{"compound": "Pd₂MgSrSi₂", "space_group": "P3̄m1", "method": "r²SCAN", "principal component of the electric field gradient at the strontium site [×10²¹ V/m²]": -2.78, "EFG asymmetry parameter η at the Sr site": 0.00, "absolute value of the nuclear quadrupole coupling constant of strontium [MHz]": 20.5, "highest-frequency Sr NQR line [MHz]": 3.42, "principal component of the electric field gradient at the magnesium site [×10²¹ V/m²]": 1.16, "EFG asymmetry parameter η at the Mg site": 0.00}
{"compound": "SnAu₈Sb₆", "space_group": "P1̄", "method": "r²SCAN", "DOS at the Fermi level [per eV per atom]": 0.31}